DFT results

Task: estimate the rigid-ion Morse (force field) result for the theta-Al2O3 (001) surface (5.4 Å thick film).
Answer: surface energy γ 1.91 J m⁻²
Measurements on Al2O3 (phase not stated) find a mean surface energy of 0.905 J/m² (polycrystal).

Q: What does DFT-LDA give for the (100) surface of TiW [Cmmm] (4.7 Å film)?
A: The surface energy γ is 2.99 J m⁻².

Task: estimate the GGA-PBEsol result for the Ga2Te3 (11-20) surface [R-3m] (6.1 Å thick film).
Answer: surface energy γ 0.45 J m⁻²

Task: estimate the r2SCAN+D4 result for the AuSb2 (001) surface [Pa-3] (10.2 Å thick film) (remark: doubtful: it includes the strain energy of another functional's geometry).
Answer: surface energy γ 0.49 J m⁻²